- Li3PdGa2Al3 [#189]: r2SCAN volume 15 Å3/atom
- ordered Zr2Co2Al0.5In0.5 [#12]: r2SCAN volume 16 Å3/atom